Computed values

first transition state in the aqueous cleavage of the Sn-O bond of Sn(OH)3-OIn(OH)2(H2O) (a cluster model of an oxide of In, Ga, Zn or Sn, such as IGZO or ITO) by H2O2 (keeping its O-O bond), 3 further explicit waters, etchant at 1 mol/L, a path on which the metal first binds the new group; at this point: Sn-O forms and H transfer
functional: B3LYP-D4/C-PCM
r(Sn–O_leaving): 2.075 Å
magnitude of the imaginary frequency ν‡: 83 cm-1
internuclear distance of the nascent Sn–O bond: 3.163 Å
angle between the forming bond and the leaving-group bond: 78 degrees

the second intermediate in the aqueous cleavage of the Sn-O bond of SnF3-OSn(OH)3 (a cluster model of SnO2) by HF2⁻, 3 further explicit waters, etchant at 1 mol/L, a path on which the metal first binds the new group; at this point: with the bond whole and a new group other than water on the metal
functional: B3LYP-D4/C-PCM
r(Sn–O_leaving): 2.082 Å

first transition state in the aqueous cleavage of the Sn-O bond of SnF3-OSi(OH)3 (a cluster model of a silicate of Sn) by H3PO4, 3 further explicit waters, etchant at 1 mol/L, a path on which the metal first binds the new group; at this point: Sn-O forms
functional: B3LYP-D4/C-PCM
r(Sn–O_leaving): 1.981 Å
magnitude of the imaginary frequency ν‡: 84 cm-1
internuclear distance of the nascent Sn–O bond: 2.707 Å
angle between the forming bond and the leaving-group bond: 83 degrees

intermediate in the aqueous cleavage of the Sn-O bond of Sn(CH3)2(OH)-OSn(OH)2CH3 (a cluster model of a tin-oxo resist) by H2O2 (keeping its O-O bond), 3 further explicit waters, etchant at 1 mol/L, a path on which the metal first binds the new group; at this point: with the bond whole and a new group other than water on the metal
functional: B3LYP-D4/C-PCM
r(Sn–O_leaving): 2.098 Å